Calculated properties

r²SCAN+rVV10 run on H/Ir(100) with 20.4 H atoms nm⁻² adsorbed on the originally clean surface, reaction H(g) → H(surface), 1.18 nm² surface cell (remark: this method missed its lab check) finished: avg. reaction energy, zero to current coverage = -3.04 eV
r²SCAN+rVV10 run on amorphous HfO2 with 2.5 HBr nm⁻² adsorbed on the clean surface, reaction HBr(g) → HBr(surface, split or whole), 1.20 nm² surface cell (remark: not checked against measurements; a rebuilt layer, which a real surface needn't reach; one patch of a glass that a learned potential made) finished: avg. reaction energy, zero to current coverage = -2.17 eV, incremental reaction energy, averaged from 0.8 per nm² up to this coverage = -1.86 eV